Computed values

1. bcc tantalum metal: PBE DOS within ~0.2 eV of EF 1.354 states/eV per atom, mean Fermi speed 5.861 10⁵ m/s, shear modulus (VRH average) 66.60 GPa, isotropic Young's modulus in the Voigt–Reuss–Hill (VRH) scheme 179.4 GPa, elastic stiffness coefficient c11 264.1 GPa, elastic stiffness coefficient c12 160.8 GPa; vs experiment: shear modulus = 69.2 GPa (bcc, polycrystal, 298 K), Young's modulus = 186 GPa (bulk), C11 = 267 GPa (single crystal, 300 K), C12 = 161 GPa (single crystal, 300 K)
2. GeGaSbSe4 (No. 119): PW91 DOS within ~0.2 eV of EF 0.318 states/eV per atom
3. WHfB (No. 156), cell parameters taken from HfWC: PBEsol DOS within ~0.2 eV of EF 0.692 states/eV per atom, mean Fermi speed 3.676 10⁵ m/s, shear modulus (VRH average) 62.93 GPa, isotropic Young's modulus in the Voigt–Reuss–Hill (VRH) scheme 173.8 GPa, elastic stiffness coefficient c11 436.2 GPa, elastic stiffness coefficient c12 129.2 GPa
4. Ni3CuAl2 (P-6m2): r2SCAN DOS within ~0.2 eV of EF 0.459 states/eV per atom
5. AuNiPdIn (P3m1): PBEsol (remark: doubtful) DOS within ~0.2 eV of EF 0.862 states/eV per atom, mean Fermi speed 3.247 10⁵ m/s
6. InV2C (No. 194): PBEsol DOS within ~0.2 eV of EF 0.621 states/eV per atom
7. ordered Ti0.4Zr0.6N (No. 166): r²SCAN+rVV10+SOC DOS within ~0.2 eV of EF 0.369 states/eV per atom
8. Ni2PdFe (No. 123): revTPSS DOS within ~0.2 eV of EF 0.718 states/eV per atom, spin polarization near the Fermi level -58.26 %, highest spin magnetic moment among all atomic sites 3.044 μ_B
9. FeNi3 (No. 166): LAK DOS within ~0.2 eV of EF 0.786 states/eV per atom, mean Fermi speed 3.993 10⁵ m/s, spin polarization near the Fermi level -68.94 %, highest spin magnetic moment among all atomic sites 2.865 μ_B; vs experiment: FeNi3 (phase not stated): ordered moment = 2.97 μB (for Fe, ordered alloy, order about 0.9 assumed, neutron diffraction)
10. TiLaO2S (No. 123): PW91 DOS within ~0.2 eV of EF 0.408 states/eV per atom
11. layered perovskite SRO214, (001)-plane biaxial strain: -1.5%: PBEsol DOS within ~0.2 eV of EF 0.428 states/eV per atom, ΔE vs. the undeformed cell 7.521 meV atom⁻¹, average in-plane stress (σxx + σyy)/2 (tensile > 0) -6.103 GPa
12. CoSnPF (No. 123): PBEsol DOS within ~0.2 eV of EF 0.766 states/eV per atom, mean Fermi speed 3.244 10⁵ m/s, spin polarization near the Fermi level -81.33 %, shear modulus (VRH average) 27.94 GPa, isotropic Young's modulus in the Voigt–Reuss–Hill (VRH) scheme 75.11 GPa, elastic stiffness coefficient c11 89.83 GPa